{"compound": "SiCO₄", "space_group": "C222₁", "method": "GGA-PBE", "remark": "doubtful: it includes the strain energy of another functional's geometry", "E_mix (ref. SiO₂ and CO₂, both P41212) [meV per atom]": 14.66}